Computed values

At the r2SCAN level, tetragonal Be2SiO4 (beryllium orthosilicate) in I-42d, tetragonal (temperature: 300) shows a κ_L along the highest-κ direction at room temperature (r2SCAN, BTE) of 85.63 W m⁻¹ K⁻¹, a direction-averaged phonon thermal conductivity of the isotopically pure crystal at room temperature from the Boltzmann transport equation with r2SCAN of 86.29 W m⁻¹ K⁻¹, a Γ_4ph/Γ_total of heat-carrying phonons at room temperature (r2SCAN, BTE) of 2.0 %, a Λ at κ_cum/κ_L = 0.5 (r2SCAN phonon BTE, 300 K) of 124.4 nm, a κ_lat along the a axis at room temperature from the phonon Boltzmann equation in r2SCAN of 85.63 W m⁻¹ K⁻¹ and a b-axis κ_l at room temperature obtained by solving the BTE with the r²SCAN functional of 85.63 W m⁻¹ K⁻¹.

At the r2SCAN level, rhombohedral MgZn2O3 in R3m, rhombohedral (temperature: 300) shows a κ_L along the highest-κ direction at room temperature (r2SCAN, BTE) of 37.99 W m⁻¹ K⁻¹, a direction-averaged phonon thermal conductivity of the isotopically pure crystal at room temperature from the Boltzmann transport equation with r2SCAN of 35.99 W m⁻¹ K⁻¹, a Γ_4ph/Γ_total of heat-carrying phonons at room temperature (r2SCAN, BTE) of 8.7 %, a Λ at κ_cum/κ_L = 0.5 (r2SCAN phonon BTE, 300 K) of 73.0 nm, a κ_lat along the a axis at room temperature from the phonon Boltzmann equation in r2SCAN of 37.99 W m⁻¹ K⁻¹ and a b-axis κ_l at room temperature obtained by solving the BTE with the r²SCAN functional of 37.99 W m⁻¹ K⁻¹.

According to r2SCAN, 2H-copper scandium oxide in P63/mmc, hexagonal (temperature: 300) has a κ_L along the highest-κ direction at room temperature (r2SCAN, BTE) of 33.24 W m⁻¹ K⁻¹, a direction-averaged phonon thermal conductivity of the isotopically pure crystal at room temperature from the Boltzmann transport equation with r2SCAN of 25.49 W m⁻¹ K⁻¹, a Γ_4ph/Γ_total of heat-carrying phonons at room temperature (r2SCAN, BTE) of 12.1 %, a Λ at κ_cum/κ_L = 0.5 (r2SCAN phonon BTE, 300 K) of 109.7 nm and a κ_L along c at room temperature (r2SCAN-BTE) of 33.24 W m⁻¹ K⁻¹.

At the r2SCAN level, tetragonal Hg2SnSiP4 in I-4, tetragonal shows a κ_L along the highest-κ direction at room temperature (r2SCAN, BTE) of 1.99 W m⁻¹ K⁻¹.